{"compound": "rhombohedral ZnMgO2", "space_group": "R-3m, no. 166", "system": "electrons", "method": "r2SCAN + SOC", "thermopower S with 1e+18 carriers/cm³ at 600 K [uV/K]": -429, "thermopower S with 1e+19 carriers/cm³ at 600 K [uV/K]": -237, "thermopower S with 1e+20 carriers/cm³ at 600 K [uV/K]": -83}
{"compound": "cubic In2Zn5Ba3O11", "space_group": "F-43m, no. 216", "system": "electrons", "method": "HSE06 + SOC", "thermopower S with 1e+18 carriers/cm³ at 600 K [uV/K]": -426, "thermopower S with 1e+19 carriers/cm³ at 600 K [uV/K]": -233, "thermopower S with 1e+20 carriers/cm³ at 600 K [uV/K]": -81}
{"compound": "Hf2SeS3", "space_group": "P-3m1", "system": "electrons", "method": "HSE06 + SOC", "thermopower S with 1e+18 carriers/cm³ at 600 K [uV/K]": -572, "thermopower S with 1e+19 carriers/cm³ at 600 K [uV/K]": -378, "thermopower S with 1e+20 carriers/cm³ at 600 K [uV/K]": -214, "thermopower S with 1e+21 carriers/cm³ at 600 K [uV/K]": -129}
{"compound": "orthorhombic Ag2SiSe3", "space_group": "Cmc21, no. 36", "system": "electrons", "method": "r2SCAN + SOC", "thermopower S with 1e+18 carriers/cm³ at 600 K [uV/K]": -356, "thermopower S with 1e+19 carriers/cm³ at 600 K [uV/K]": -173, "thermopower S with 1e+20 carriers/cm³ at 600 K [uV/K]": -56}
{"compound": "tetragonal AlHg2AgSe4", "space_group": "I-42m, no. 121", "system": "holes", "method": "r2SCAN + SOC", "remark": "The undoped crystal's own electrons and holes change the coefficient by 10 μV/K or more up to 10¹⁹ per cm³ at 600 K and up to 10²⁰ at 900 K, and the second set's often at heavier doping and lower temperature too. Those values, of which some even have their sign reversed, hang on the gap, and on giving electrons and holes the same relaxation time. r2SCAN usually makes a gap too narrow. HSE06 gives these bands a gap of 0.93 eV", "thermopower S with 1e+18 carriers/cm³ at 600 K [uV/K]": -10, "thermopower S with 1e+19 carriers/cm³ at 600 K [uV/K]": 499, "thermopower S with 1e+20 carriers/cm³ at 600 K [uV/K]": 330, "thermopower S with 1e+21 carriers/cm³ at 600 K [uV/K]": 154}
{"compound": "MoO3", "space_group": "Pc", "system": "electrons", "method": "r2SCAN + SOC", "thermopower S with 1e+18 carriers/cm³ at 600 K [uV/K]": -736, "thermopower S with 1e+19 carriers/cm³ at 600 K [uV/K]": -538, "thermopower S with 1e+20 carriers/cm³ at 600 K [uV/K]": -342, "thermopower S with 1e+21 carriers/cm³ at 600 K [uV/K]": -160}
{"compound": "tetragonal Au2SrO4", "space_group": "I41/a, no. 88", "system": "holes", "method": "HSE06 + SOC", "thermopower S with 1e+18 carriers/cm³ at 600 K [uV/K]": 820, "thermopower S with 1e+19 carriers/cm³ at 600 K [uV/K]": 622, "thermopower S with 1e+20 carriers/cm³ at 600 K [uV/K]": 425, "thermopower S with 1e+21 carriers/cm³ at 600 K [uV/K]": 240}
{"compound": "hexagonal AlNb4C3", "space_group": "P63/mmc, no. 194", "system": "holes", "method": "r2SCAN + SOC", "remark": "The undoped crystal's own electrons and holes change the coefficient by 10 μV/K or more up to 10²¹ per cm³ at 300 K, up to 10²¹ at 600 K and up to 10²¹ at 900 K, and the second set's often at heavier doping and lower temperature too. Those values, of which some even have their sign reversed, hang on the overlap, and on giving electrons and holes the same relaxation time. r2SCAN can close a real gap. HSE06 gives these bands no gap", "thermopower S with 1e+18 carriers/cm³ at 600 K [uV/K]": -26, "thermopower S with 1e+19 carriers/cm³ at 600 K [uV/K]": -26, "thermopower S with 1e+20 carriers/cm³ at 600 K [uV/K]": -26, "thermopower S with 1e+21 carriers/cm³ at 600 K [uV/K]": -26}
{"compound": "rhombohedral AlNb3P6O24", "space_group": "R3, no. 146", "system": "electrons", "method": "HSE06 + SOC", "remark": "The electrons are so heavy that they may hop rather than move in bands, which the calculation assumes", "thermopower S with 1e+18 carriers/cm³ at 600 K [uV/K]": -770, "thermopower S with 1e+19 carriers/cm³ at 600 K [uV/K]": -571, "thermopower S with 1e+20 carriers/cm³ at 600 K [uV/K]": -373, "thermopower S with 1e+21 carriers/cm³ at 600 K [uV/K]": -174}
{"compound": "cubic Hf3GeO8", "space_group": "P-43m, no. 215", "system": "holes", "method": "HSE06 + SOC", "thermopower S with 1e+18 carriers/cm³ at 600 K [uV/K]": 894, "thermopower S with 1e+19 carriers/cm³ at 600 K [uV/K]": 696, "thermopower S with 1e+20 carriers/cm³ at 600 K [uV/K]": 498, "thermopower S with 1e+21 carriers/cm³ at 600 K [uV/K]": 298}
{"compound": "orthorhombic SnCaO3", "system": "electrons", "method": "HSE06 + SOC", "thermopower S with 1e+18 carriers/cm³ at 600 K [uV/K]": -462, "thermopower S with 1e+19 carriers/cm³ at 600 K [uV/K]": -268, "thermopower S with 1e+20 carriers/cm³ at 600 K [uV/K]": -103}
{"compound": "triclinic FeP3", "space_group": "P-1, no. 2", "system": "electrons", "method": "r2SCAN + SOC", "remark": "The undoped crystal's own electrons and holes change the coefficient by 10 μV/K or more up to 10¹⁸ per cm³ at 600 K and up to 10¹⁹ at 900 K, and the second set's often at heavier doping and lower temperature too. Those values hang on the gap, and on giving electrons and holes the same relaxation time. r2SCAN usually makes a gap too narrow", "thermopower S with 1e+18 carriers/cm³ at 600 K [uV/K]": -715, "thermopower S with 1e+19 carriers/cm³ at 600 K [uV/K]": -527, "thermopower S with 1e+20 carriers/cm³ at 600 K [uV/K]": -331, "thermopower S with 1e+21 carriers/cm³ at 600 K [uV/K]": -143}